[optB88-vdW] monoclinic ZrO2 (zirconium oxide) (C2/m), constrained to the TiO2 lattice (remark: doubtful: a control may not isolate what it is meant to, or may not be quite as described): hole mass (harmonic mean over directions) = 3.402 m_e
[DFT-PBE] rhombohedral HfWCSi (R3m): calculated band gap = 0.00 eV
[MACE-MPA-0 (machine-learned potential)] hexagonal TlHgGd (P63/mmc) (remark: without LO-TO splitting): highest zone-center phonon frequency = 115 cm-1
[LAK] Se (Pbam), at 1 GPa (remark: doubtful: it includes the strain energy of another functional's geometry): enthalpy relative to the C2/m structure = -121.1 meV/atom
[GFN1-xTB (tight binding)] trigonal MoNbSe3S (P3m1), biaxially strained by +3% in the (0001) plane: density of states at the Fermi level = 1.246 states/eV per atom, energy relative to the unstrained cell = 14.30 meV/atom, mean in-plane stress, positive in tension = 3.896 GPa
[DFT (r2SCAN)] tetragonal TiZrHf2S8 (I-4): hole mass (harmonic mean over directions) = 0.556 m_e
[DFT-PBEsol] Mn3Co3AsP2 (P-6): net magnetic moment = 1.01 μB/atom
[GW (G₀W₀@PBE)] antifluorite Li2Te (Fm-3m): calculated smallest direct gap = 4.546 eV
[DFT-PBEsol] tetragonal NiRu (P4/mmm), [001], [100] shear strain component = +1.5%: lowest optical phonon at the zone centre (negative if imaginary) = 183.8 cm⁻¹
[MACE-MPA-0 (machine-learned potential)] Fe4Pd (R-3m): lowest optical phonon at the zone centre (negative if imaginary) = 142.3 cm⁻¹
[DFT-PBE] Cu2ZnSnS4 (I-4), +1.5% uniaxial strain along [100] (remark: doubtful: the gap is so narrow that the bands may be crossed or inverted): calculated band gap = 0.06 eV
[RPBE] rhombohedral Rb2ClI (R-3m): calculated smallest direct gap = 3.853 eV
[DFT-PBE] monoclinic InAlScYN4 (Cm), under uniaxial strain of +2.4% in the [001] direction, other dimensions fixed: energy relative to the unstrained cell = 4.650 meV/atom, uniaxial stress, positive in tension = 5.151 GPa
[DFT (r2SCAN)] rhombohedral WSn2SiO8 (R3m), under an applied pressure of 2 GPa: calculated smallest direct gap = 2.633 eV
[PBEsol+D3(BJ)] 2H-copper(I) aluminate (P63/mmc): calculated band gap = 2.04 eV
[r2SCAN+D3(BJ)] NaBiS2 (R-3m) (remark: doubtful): hole mass (harmonic mean over directions) = 1.324 m_e